At the PBEsol ΔSCF on r2SCAN+rVV10 geometries level, a surface Al atom (bonded to 6 Ru and Al, and to F of the adsorbate; 0.2 Å above the adsorbate-free surface's top heavy atom; one of 2 alike) beside intact adsorbed WF6 on pristine RuAl (110) facet (adsorbate coverage of 1.00 per nm²) (remark: its lab check passed, but had no case like this; partly dissociated, with a bond stretched by over 18%; its calibration, in a metal, may not carry over; at best metastable, as a reacted form is lower) shows a BE(Al 2p3/2) relative to the Fermi edge with single-line experimental calibration of 72.44 eV. At the LAK on r2SCAN geometries level, an O atom (bonded to 2 In and 1 Ga at 1.86 to 2.19 Å) in amorphous In-Ga-Zn-O (In:Ga:Zn = 2:2:1) (sample 8, generated by quenching, no defect introduced) (remark: such values missed their lab check; a learned potential made the glass; the sign means little, as η is near 1) shows a ¹⁷O C_Q of -3.83 MHz. According to r2SCAN on r2SCAN+rVV10 geometries, a surface Si atom (bonded to 4 Ni and Si, and to O of the adsorbate; 0.2 Å above the adsorbate-free surface's top heavy atom; one of 2 alike) beside reacted H2O2 (split into 2 × OH (on Si)) on bare Pnma-NiSi(010) (shortest cell edge along b) (adsorbate coverage of 0.89 per nm²) (remark: the thin slab distorts; the surface is metastable, as it has a lower form; other products may be lower) has a ground-state partial charge on Si from Bader analysis of 1.13 e, a Q_Bader of Si (final state, incl. core-hole charge) of 0.47 e and a full span of initial-state Si 2p3/2 XPS shifts within the set of like atoms (highest − lowest) of 0.14 eV. At the ωB97M-V/SMD//B3LYP-D4 with no outer waters level, aqueous-phase [Ni(OH)3(H2O)3] (octahedral, spin multiplicity 2) shows an intrinsic atomic orbital (IAO) charge of the Ni atom of 1.55 e, an average intrinsic atomic orbital (IAO) charge per coordinated water molecule of 0.10 e, an IAO group charge averaged over the hydroxide ligands of -0.61 e, an intrinsic atomic orbital (IAO) charge of the most positive hydrogen of 0.437 e and an electron spin population at the nickel centre of 1.02. At the ωB97M-V//ωB97X-D3(BJ) level, the gas-phase reaction BrCl⁻ → Br⁻ + Cl (remark: not checked against measurements) shows a dissociation energy D_0 of 1.46 eV. According to harmonic transition-state theory on rev-vdW-DF2, the elementary step SiCl2CH3(ad) → CH3(ad) + SiCl2(ad) on TiSi(210) terminated by Si atoms (axis order b < c < a) (remark: this method missed its lab check on barriers) has a log₁₀ of the forward rate constant kf (s⁻¹) at 200 °C of -0.9, a log₁₀ of the forward rate constant kf (s⁻¹) at 300 °C of 1.5, a log₁₀ of the forward rate constant kf (s⁻¹) at 400 °C of 3.2 and a log10 of the reverse rate coefficient in s⁻¹ per surface site at 300 °C, for unit coverages of the reacting species of 7.6. At the r2SCAN level, an O atom (neighbours Ga at 1.92 Å (which has 4 O), Ga at 2.12 Å (5 O), In at 2.16 Å (5 O), In at 2.22 Å (5 O); 3.6 Å from the defect) at interstitial H (charge -1; as H on metal; nearest metals Zn at 1.7 Å, In at 1.9 Å, Zn at 2.6 Å, Zn at 3.4 Å and Ga at 3.4 Å) in non-crystalline InGaZnO4 (remark: not checked against measurements; a learned potential made the glass; usually not the lowest form at this charge; without the cell's charged background, about 0.2 eV higher per unit of positive charge; with the core hole its sign may differ) shows an initial-state O 1s binding energy relative to the average for oxygen in the defect-free film of 0.86 eV and a ΔEB(O 1s, initial state) with respect to the same site in the defect-free cell of 0.24 eV. At the r2SCAN + defect scattering theory level, a Ta-on-Si antisite in TaSi2 (P6222) (remark: not checked against measurements) shows an average residual resistivity per at.% over crystal directions, dilute limit of 53.3 μΩ cm per at.%, a dilute-limit defect resistivity per at.% for current along a of 60.1 μΩ cm per at.% and a specific residual resistivity along the c axis (dilute limit) of 39.8 μΩ cm per at.%. According to ωB97X-V, the transition state of the gas-phase silylation MoOF4 + SiH4 → MoO(SiH3)F3 + HF (singlet path) has a magnitude of the imaginary vibrational frequency of 1230 cm⁻¹, a Mo···H separation in the additional bonding contact between the reactants of 1.95 angstrom, a Mayer bond order (MBO) of the additional Mo–H bond linking the reactants of 0.23 and a net Hirshfeld charge on the first reactant moiety of -0.12 e. According to a collision-limit estimate on r2SCAN-D4//PBE0-D3(BJ), the gas-phase reaction Sc(OSiMe3)3 → Sc(OSiMe3)2 + OSiMe3 (remark: not checked against measurements) has a common logarithm of an upper bound on the high-pressure-limit rate constant in s⁻¹ at 200 °C of -40.4, a common logarithm of an upper bound on the high-pressure-limit rate constant in s⁻¹ at 300 °C of -30.1 and a common logarithm of an upper bound on the high-pressure-limit rate constant in s⁻¹ at 400 °C of -22.9. According to HSE06 on r2SCAN geometries, a Ga atom (neighbours O at 1.84, 1.86 and 1.89 Å; H at 1.81 Å; nearest metal Ga at 2.73 Å; 1.75 Å from the defect) at an O vacancy holding one H (charge 0; as H on metal; the missing O was bonded to 3 Ga; nearest metals Ga at 1.7 Å, Ga at 1.8 Å, Ga at 1.9 Å, Ga at 3.3 Å and Ga at 3.3 Å) in amorphous Ga2O3 (remark: a learned potential made the glass; this form is never the stable one in HSE06) has a site-projected s spin magnetisation (PAW sphere) of 0.018 electrons, a spin-up minus spin-down p occupancy of the atom's PAW sphere of 0.023 electrons and a net spin of d character in the atom's projector augmented-wave sphere of 0.014 electrons. At the scalar-relativistic CCSD(T) level, an isolated Cs⁰–Re⁰ atom pair (lowest-energy state found, zero impact parameter, as a function of c.m. collision energy) (remark: not checked against measurements; lacks spin-orbit coupling, which matters here; less sure, as one determinant describes the pair poorly) shows a closest-approach distance at 3 eV of 2.179 angstrom and a closest-approach distance at 10 eV of 1.849 angstrom.